Calculations on As_S in Cu2ZnSiS2Te2 in Fmm2 (1 in every 8 substituted) with DFT-r2SCAN yield a unit cell dimension a of 7.736 Å, a unit-cell parameter b of 8.082 Å, a c-axis length of 11.34 Å, an average distance from the impurity site to the 4 nearest atoms of 2.345 Å and an atomic volume change ΔΩ/Ω0 of 0.609 %.
With DFT-r2SCAN, we obtain for CdZn5S5Se in Cm a unit cell dimension a of 17.01 Å, a unit-cell parameter b of 3.878 Å and a c-axis length of 7.828 Å.
Calculations on Co_Cu in Cu2CdGeTe4 in I-42m (1 in every 8 substituted) with DFT-r2SCAN yield a unit cell dimension a of 6.195 Å, a c-axis length of 12.03 Å, an average distance from the impurity site to the 4 nearest atoms of 2.573 Å and an atomic volume change ΔΩ/Ω0 of 0.628 %.
Calculations on P_C in UB2C in R-3m (1 in every 6 substituted) with DFT-PBEsol yield a unit cell dimension a of 6.563 Å, a c-axis length of 10.67 Å, an average distance from the impurity site to the 2 nearest atoms of 1.849 Å and an atomic volume change ΔΩ/Ω0 of 3.464 %.
Calculations on InAl2As2Sb in Pm with DFT-r2SCAN yield a unit cell dimension a of 7.322 Å, a unit-cell parameter b of 4.225 Å and a c-axis length of 10.37 Å.
Calculations on In8Ga8SiP11Sb4 in P3m1 with DFT-r2SCAN yield a unit cell dimension a of 8.178 Å and a c-axis length of 13.86 Å.
Calculations on a (010) surface slab of Sc4FeGa (roughly 12 angstroms thick, using the ordered phase's crystallographic axes) with DFT-PBEsol yield a unit cell dimension a of 5.512 Å, a unit-cell parameter b of 8.165 Å, a mean nearest-neighbor separation of 2.602 Å and a thickness excluding van der Waals radii of 9.550 Å.
With r2SCAN+D3(BJ), we obtain for Hf2TaSe3Te3 in P3m1 a unit cell dimension a of 3.754 Å and a c-axis length of 19.61 Å.